{"formula": "LaCu2GaGe", "sg": "I4mm, no. 107", "case": "with the lattice vectors of LaRh2GaGe", "xc": "WC", "DOS within ~0.2 eV of EF [states/eV per atom]": 0.388}